Calculated properties

Calculations on silver substituting for palladium (site 2 of 2) in TiAl3-type Pd3Ta (1 out of 27) with DFT-PBEsol yield a substitutional energy of 1.1 eV.

With DFT (r2SCAN), we obtain for Hf substituting for La (16-fold site) in La3Ir7Pt2 [C2/m] (1 in 9) a substitutional energy of 0.2 eV.

With hybrid DFT (HSE06), we obtain for magnesium substituting for tantalum in ditantalum silicide [I4/mcm, No. 140] (1 out of 16) a substitutional energy of 1.7 eV.

With DFT-PBEsol, we obtain for Ga substituting for In in InAl4P3Sb2 [R3m] (1 in 4) a substitutional energy of -0.2 eV.

With MS-PBEl, we obtain for zinc substituting for cobalt in CoIrLaSi2 [I-4m2, No. 119] (1 out of 5) (remark: doubtful: it includes the strain energy of another functional's geometry) a substitutional energy of 1.1 eV.

With optPBE-vdW, we obtain for tin substituting for lead in BiFO2Pb [P2_1/m, No. 11] (1 out of 6) (remark: doubtful: it includes the strain energy of another functional's geometry) a substitutional energy of -0.2 eV.

Calculations on Rb substituting for K (site 1 of 2) in K2TlAsCl6 [R3] (1 in 6) with PET-OMat-S (machine-learned potential) yield a substitutional energy of 0.0 eV.

Calculations on lead substituting for platinum in Pt2Si3 [P6_3/mmc, No. 194] (1 out of 12) with hybrid DFT (HSE06) yield a substitutional energy of 4.5 eV.

Calculations on tellurium substituting for cadmium in chalcopyrite cadmium germanium arsenide [I-42d, No. 122] (1 out of 8) with DFT (r2SCAN) yield a substitutional energy of 2.2 eV.

With MACE-MPA-0+D3(BJ) (machine-learned potential), we obtain for S substituting for Br in PdSe6Br2 [P-1] (1 in 6) a substitutional energy of 1.2 eV.

Calculations on Li substituting for Hf in cubic Hf3N4 [I-43d] (1 in 12) with PET-OMat-S (machine-learned potential) yield a substitutional energy of 5.8 eV.

With SG4, we obtain for bismuth substituting for tin in LaMgSn [P6_3/mmc, No. 194] (1 out of 12) (remark: doubtful: it includes the strain energy of another functional's geometry) a substitutional energy of 0.1 eV.

With DFT (r2SCAN), we obtain for cadmium substituting for indium (site 2 of 3) in Al4As5In3Sb2 [Cm, No. 8] (1 out of 9) a substitutional energy of 0.9 eV.

With DFT-PBEsol, we obtain for yttrium substituting for calcium in gamma-calcium sulfate [P6_422, No. 181] (1 out of 6) a substitutional energy of 2.2 eV.

Calculations on manganese substituting for zirconium in AlScZr2 [P4/mmm, No. 123] (1 out of 16) with DFT-PBEsol yield a substitutional energy of 1.1 eV.

Calculations on Au substituting for Zn in Cu4Zn4Al [I4/mmm] (1 in 12) with SevenNet-l3i5 (machine-learned potential) yield a substitutional energy of -0.3 eV.

Calculations on titanium substituting for vanadium (10-fold site) in NiV [Pnma, No. 62] (1 out of 16) with r2SCAN+SOC (remark: doubtful: it includes the strain energy of another functional's geometry) yield a substitutional energy of -0.6 eV.

With hybrid DFT (HSE06), we obtain for Ag substituting for Li (next to 6 Cl) in Li4Cl3Br [Pm-3m] (1 in 16) a substitutional energy of 2.8 eV.

Calculations on lanthanum substituting for tantalum (site 1 of 2) in 1T'-tantalum ditelluride [C2/m, No. 12] (1 out of 9) with rVV10 yield a substitutional energy of -1.0 eV.

Calculations on Bi substituting for Te in Ga2Se2Te [I41md] (1 in 6) with DFT (LDA) (remark: doubtful: it includes the strain energy of another functional's geometry) yield a substitutional energy of 1.3 eV.

Calculations on Co substituting for Al (12-fold site) in Mn3Al10 [P63/mmc] (1 in 20) with DFT (r2SCAN) (remark: doubtful) yield a substitutional energy of 0.1 eV.

Calculations on aluminum substituting for tin in IrSnZr [P-62c, No. 190] (1 out of 12) with optB88-vdW (remark: doubtful: it includes the strain energy of another functional's geometry) yield a substitutional energy of -1.2 eV.

With r2SCAN+D3(BJ), we obtain for Se substituting for N in Ba3NF3 [P21/m] (1 in 4) a substitutional energy of -1.7 eV.

With PET-OMat-S (machine-learned potential), we obtain for lutetium substituting for scandium in Al8NiSc2 [P4/mmm, No. 123] (1 out of 8) a substitutional energy of 0.3 eV.

With DFT-PBEsol, we obtain for palladium substituting for scandium in cubic scandium nitride (1 out of 16) a substitutional energy of 6.1 eV.

Calculations on gallium substituting for tin (site 2 of 2) in MgSe5Sn4 [C2/m, No. 12] (1 out of 12) with hybrid DFT (HSE06) (remark: doubtful: a reported test of magnetic order or of stability may not show what is said of it) yield a substitutional energy of 0.3 eV.

Calculations on nitrogen substituting for sulfur (2-fold site) in AlInS2 [C2/m, No. 12] (1 out of 16) with PET-OMat-S (machine-learned potential) yield a substitutional energy of 1.5 eV.

With DFT-PBEsol, we obtain for niobium substituting for scandium (12-fold site) in Al2Sc3Zn9 [C2/m, No. 12] (1 out of 6) a substitutional energy of 1.6 eV.

With DFT (r2SCAN), we obtain for sulfur substituting for arsenic (site 1 of 2) in As3Ga5Se3 [Pmm2, No. 25] (1 out of 12) a substitutional energy of 0.7 eV.

Calculations on hafnium substituting for tin in Ruddlesden–Popper Ba3O7Sn2 (1 out of 4) with AM05 (remark: doubtful: it includes the strain energy of another functional's geometry) yield a substitutional energy of -6.4 eV.

With PET-MAD-S 1.6 (machine-learned potential), we obtain for antimony substituting for germanium (4-fold site) in Ca2Ge2Pt [C2/m, No. 12] (1 out of 12) a substitutional energy of -0.3 eV.

With BEEF-vdW, we obtain for Ge substituting for Si (next to 5 Hf, 3 Pd and 1 Si) in Hf2PdSi2 [C2/m] (1 in 12) (remark: doubtful: it includes the strain energy of another functional's geometry) a substitutional energy of 0.6 eV.